According to SevenNet-0 (machine-learned potential), Sb4O5S5 in No. 2 has a lowest Γ-point phonon frequency excluding acoustic modes (imaginary reported as negative) of -422.9 cm-1.

According to PBE, ordered Cs0.5Rb0.5I4 in No. 7 (-1% (001) biaxial strain) has an elastic strain energy of 0.295 meV atom⁻¹ and a direction-averaged in-plane stress σip (positive for tension) of -0.082 GPa.

According to PBE, ordered Sn0.2Ge0.4Si0.4 in No. 160 (-3.6% (0001) biaxial strain) (remark: doubtful: this method may have relaxed the cell to another structure than the given one) has a cell length c of 54.13 Å, a crystal density of 4.413 g/cm^3, a ⟨dNN⟩ of 2.469 Å, a smallest first-neighbour distance of tin of 2.678 Å, a maximum distance from Sn to its first-shell neighbors of 3.028 Å and an ε⊥ (normal to the (0001) plane) of 5.856 %.

At the MACE-MPA-0 (machine-learned potential) level, Ga6N5P in No. 8 (uniaxial strain ε = +1.5% along [010]) shows an elastic strain energy of 1.604 meV atom⁻¹ and a σ (uniaxial, tension positive) of 2.613 GPa.